Ga2NAs [R3m, #160], +1.5% [1-100] uniaxial strain by DFT-PBE → calculated band gap 0.00 eV
ScSi2NbO8 [I-4m2, #119], constrained to the LuSi2NbO8 lattice by DFT-r2SCAN → calculated band gap 3.26 eV
cubic CaTiO3 [Pm-3m, #221], +2% (001) biaxial strain by DFT-PBE → energy relative to the unstrained cell 10.04 meV/atom, mean in-plane stress, positive in tension 6.801 GPa
TiSnS4 [Imma, #74], applied [010]–[001] shear of +1.8% by DFT-PBEsol → energy relative to the unstrained cell 0.708 meV/atom, shear stress 0.596 GPa
TaNbO4 [Cmmm, #65] by LAK (remark: doubtful: it includes the strain energy of another functional's geometry) → formation energy -2.87 eV/atom
HfO2 [P42/nmc], -1% biaxial strain in the (001) plane by DFT-PBE → lattice constant a 3.567 Å, lattice constant c 5.264 Å, density 10.44 g/cm³, mean distance to the nearest neighbour 2.064 Å, shortest distance from O to its first shell of neighbours 2.064 Å, longest distance from O to its first shell of neighbours 2.064 Å [experiment: unstrained HfO2 (tetragonal, P42/nmc): density 10.01 g/cm³ (high-temperature phase)]
MgGeN2 [P3m1, #156], +1% (0001) biaxial strain by DFT-PBEsol → lowest optical phonon at the zone centre (negative if imaginary) 157.5 cm⁻¹
EuTiGe2 [Cmmm, #65] by PBE+U → formation energy -0.45 eV/atom
HfSnO4 [Cmmm] by vdW-DF (remark: without LO-TO splitting) → highest zone-center phonon 719 cm-1
HfSiC2 [R3m, #160] by AM05 → formation energy 0.00 eV/atom
Ba2FeNbO6 [Pmm2, #25] by DFT-r2SCAN → magnetic moment 0.47 μB/atom
Sn2ZrSe3Te3 [P3m1] by PBE+D3(BJ) → formation energy -0.51 eV/atom